Simulation summary

At the PBEsol ΔSCF on r2SCAN+rVV10 geometries level, a surface Mo atom (bonded to O and 10 Mo, and to N of the adsorbate; 0.9 Å below the adsorbate-free surface's top heavy atom; one of 2 alike) beside reacted ZrCp(NMe2)3 (split into C9H17N2Zr (on Mo and O) and C2H6N (on Mo)) on Mo(110) with one threefold-site O atom per two top-layer Mo atoms (2×1 periodicity) (coverage 0.89 per nm²) (remark: its lab check passed, but had no case like this; other products may be lower) shows a core-level Mo 3d5/2 binding energy (from the Fermi level, calibrated to one measured line) of 228.02 eV and a core-level Mo 3d5/2 binding-energy shift (relative to the substrate's own line) of 0.12 eV.